DFT results

[binary-encounter-Bethe (BEB) theory on Hartree-Fock orbitals with an ωB97M-V threshold] gaseous GaMe2(OiPr), name: isopropoxodimethylgallium (remark: not checked against measurements): total cross section for ionization by electron impact at 10 eV = 0.0698 Å², total cross section for ionization by electron impact at 12 eV = 0.455 Å², total cross section for ionization by electron impact at 15 eV = 1.69 Å², total cross section for ionization by electron impact at 20 eV = 5.70 Å², total cross section for ionization by electron impact at 30 eV = 11.6 Å², total cross section for ionization by electron impact at 50 eV = 16.8 Å²
[binary-encounter-Bethe (BEB) theory on Hartree-Fock orbitals with an ωB97M-V threshold] gaseous GaCl2(StBu), name: (tert-butanethiolato)dichlorogallium (remark: not checked against measurements): total cross section for ionization by electron impact at 10 eV = 0.0875 Å², total cross section for ionization by electron impact at 12 eV = 0.524 Å², total cross section for ionization by electron impact at 15 eV = 2.57 Å², total cross section for ionization by electron impact at 20 eV = 7.63 Å², total cross section for ionization by electron impact at 30 eV = 14.8 Å², total cross section for ionization by electron impact at 50 eV = 20.8 Å²
[binary-encounter-Bethe (BEB) theory on Hartree-Fock orbitals with an ωB97M-V threshold] gaseous ZrCp2Cl2, name: dichlorobis(cyclopentadienyl)zirconium (remark: not checked against measurements; Hartree-Fock's electronic state may differ from DFT's): total cross section for ionization by electron impact at 10 eV = 0.358 Å², total cross section for ionization by electron impact at 12 eV = 1.62 Å², total cross section for ionization by electron impact at 15 eV = 4.97 Å², total cross section for ionization by electron impact at 20 eV = 11.6 Å², total cross section for ionization by electron impact at 30 eV = 21.1 Å², total cross section for ionization by electron impact at 50 eV = 29.0 Å²
[binary-encounter-Bethe (BEB) theory on Hartree-Fock orbitals with an ωB97M-V threshold] gaseous SiMe3(dmp), name: (3-dimethylaminopropyl)trimethylsilane (remark: not checked against measurements): total cross section for ionization by electron impact at 10 eV = 0.321 Å², total cross section for ionization by electron impact at 12 eV = 0.890 Å², total cross section for ionization by electron impact at 15 eV = 2.94 Å², total cross section for ionization by electron impact at 20 eV = 9.06 Å², total cross section for ionization by electron impact at 30 eV = 18.2 Å², total cross section for ionization by electron impact at 50 eV = 25.8 Å²
[binary-encounter-Bethe (BEB) theory on Hartree-Fock orbitals with an ωB97M-V threshold] gaseous CrOBr, name: bromooxochromium (remark: not checked against measurements; its ionization threshold is unsure; Hartree-Fock's electronic state may differ from DFT's): total cross section for ionization by electron impact at 10 eV = 0.0504 Å², total cross section for ionization by electron impact at 12 eV = 0.461 Å², total cross section for ionization by electron impact at 15 eV = 1.65 Å², total cross section for ionization by electron impact at 20 eV = 3.56 Å², total cross section for ionization by electron impact at 30 eV = 6.00 Å², total cross section for ionization by electron impact at 50 eV = 7.91 Å²
[binary-encounter-Bethe (BEB) theory on Hartree-Fock orbitals with an ωB97M-V threshold] gaseous RuH2, name: ruthenium dihydride (remark: not checked against measurements; Hartree-Fock's electronic state may differ from DFT's): total cross section for ionization by electron impact at 10 eV = 0.225 Å², total cross section for ionization by electron impact at 12 eV = 0.742 Å², total cross section for ionization by electron impact at 15 eV = 2.03 Å², total cross section for ionization by electron impact at 20 eV = 3.77 Å², total cross section for ionization by electron impact at 30 eV = 5.72 Å², total cross section for ionization by electron impact at 50 eV = 6.97 Å²
[binary-encounter-Bethe (BEB) theory on Hartree-Fock orbitals with an ωB97M-V threshold] gaseous MoHCl, name: chlorohydridomolybdenum (remark: not checked against measurements; Hartree-Fock's electronic state may differ from DFT's): total cross section for ionization by electron impact at 10 eV = 0.136 Å², total cross section for ionization by electron impact at 12 eV = 0.528 Å², total cross section for ionization by electron impact at 15 eV = 2.04 Å², total cross section for ionization by electron impact at 20 eV = 4.36 Å², total cross section for ionization by electron impact at 30 eV = 7.00 Å², total cross section for ionization by electron impact at 50 eV = 8.80 Å²
[binary-encounter-Bethe (BEB) theory on Hartree-Fock orbitals with an ωB97M-V threshold] gaseous PtMe, name: methylplatinum (remark: not checked against measurements; its ionization threshold is unsure; Hartree-Fock's electronic state may differ from DFT's): total cross section for ionization by electron impact at 10 eV = 0.134 Å², total cross section for ionization by electron impact at 12 eV = 0.814 Å², total cross section for ionization by electron impact at 15 eV = 2.20 Å², total cross section for ionization by electron impact at 20 eV = 4.57 Å², total cross section for ionization by electron impact at 30 eV = 7.48 Å², total cross section for ionization by electron impact at 50 eV = 9.66 Å²
[binary-encounter-Bethe (BEB) theory on Hartree-Fock orbitals with an ωB97M-V threshold] gaseous ZnCpMe, name: (cyclopentadienyl)(methyl)zinc (remark: not checked against measurements): total cross section for ionization by electron impact at 10 eV = 0.521 Å², total cross section for ionization by electron impact at 12 eV = 1.47 Å², total cross section for ionization by electron impact at 15 eV = 2.93 Å², total cross section for ionization by electron impact at 20 eV = 6.25 Å², total cross section for ionization by electron impact at 30 eV = 11.2 Å², total cross section for ionization by electron impact at 50 eV = 15.3 Å²
[binary-encounter-Bethe (BEB) theory on Hartree-Fock orbitals with an ωB97M-V threshold] gaseous GaCpCl2, name: dichloro(cyclopentadienyl)gallium (remark: not checked against measurements): total cross section for ionization by electron impact at 10 eV = 0.184 Å², total cross section for ionization by electron impact at 12 eV = 0.828 Å², total cross section for ionization by electron impact at 15 eV = 2.74 Å², total cross section for ionization by electron impact at 20 eV = 6.89 Å², total cross section for ionization by electron impact at 30 eV = 12.8 Å², total cross section for ionization by electron impact at 50 eV = 17.8 Å²
[binary-encounter-Bethe (BEB) theory on Hartree-Fock orbitals with an ωB97M-V threshold] gaseous LaO(OH), name: hydroxooxolanthanum (remark: not checked against measurements; Hartree-Fock's electronic state may differ from DFT's): total cross section for ionization by electron impact at 10 eV = 0.226 Å², total cross section for ionization by electron impact at 12 eV = 0.936 Å², total cross section for ionization by electron impact at 15 eV = 2.26 Å², total cross section for ionization by electron impact at 20 eV = 4.12 Å², total cross section for ionization by electron impact at 30 eV = 6.50 Å², total cross section for ionization by electron impact at 50 eV = 8.78 Å²
[binary-encounter-Bethe (BEB) theory on Hartree-Fock orbitals with an ωB97M-V threshold] gaseous NbH4, name: niobium tetrahydride (remark: not checked against measurements; Hartree-Fock's electronic state may differ from DFT's): total cross section for ionization by electron impact at 10 eV = 0.125 Å², total cross section for ionization by electron impact at 12 eV = 0.283 Å², total cross section for ionization by electron impact at 15 eV = 1.53 Å², total cross section for ionization by electron impact at 20 eV = 3.47 Å², total cross section for ionization by electron impact at 30 eV = 5.61 Å², total cross section for ionization by electron impact at 50 eV = 6.84 Å²
[binary-encounter-Bethe (BEB) theory on Hartree-Fock orbitals with an ωB97M-V threshold] gaseous TiCp2Me2, name: bis(cyclopentadienyl)dimethyltitanium (remark: not checked against measurements; Hartree-Fock's electronic state may differ from DFT's): total cross section for ionization by electron impact at 10 eV = 0.602 Å², total cross section for ionization by electron impact at 12 eV = 2.38 Å², total cross section for ionization by electron impact at 15 eV = 5.19 Å², total cross section for ionization by electron impact at 20 eV = 11.7 Å², total cross section for ionization by electron impact at 30 eV = 21.3 Å², total cross section for ionization by electron impact at 50 eV = 29.3 Å²
[binary-encounter-Bethe (BEB) theory on Hartree-Fock orbitals with an ωB97M-V threshold] gaseous CF2Br, name: bromodifluoromethyl radical (remark: not checked against measurements): total cross section for ionization by electron impact at 10 eV = 0.0237 Å², total cross section for ionization by electron impact at 12 eV = 0.156 Å², total cross section for ionization by electron impact at 15 eV = 0.796 Å², total cross section for ionization by electron impact at 20 eV = 1.97 Å², total cross section for ionization by electron impact at 30 eV = 4.04 Å², total cross section for ionization by electron impact at 50 eV = 6.10 Å²
[binary-encounter-Bethe (BEB) theory on Hartree-Fock orbitals with an ωB97M-V threshold] gaseous GeH2F, name: fluorogermyl radical (remark: not checked against measurements): total cross section for ionization by electron impact at 10 eV = 0.0812 Å², total cross section for ionization by electron impact at 12 eV = 0.304 Å², total cross section for ionization by electron impact at 15 eV = 0.737 Å², total cross section for ionization by electron impact at 20 eV = 1.69 Å², total cross section for ionization by electron impact at 30 eV = 3.27 Å², total cross section for ionization by electron impact at 50 eV = 4.51 Å²
[binary-encounter-Bethe (BEB) theory on Hartree-Fock orbitals with an ωB97M-V threshold] gaseous WSCl3, name: trichlorosulfidotungsten (remark: not checked against measurements; Hartree-Fock's electronic state may differ from DFT's): total cross section for ionization by electron impact at 10 eV = 0.184 Å², total cross section for ionization by electron impact at 12 eV = 0.459 Å², total cross section for ionization by electron impact at 15 eV = 1.94 Å², total cross section for ionization by electron impact at 20 eV = 6.05 Å², total cross section for ionization by electron impact at 30 eV = 11.3 Å², total cross section for ionization by electron impact at 50 eV = 15.5 Å²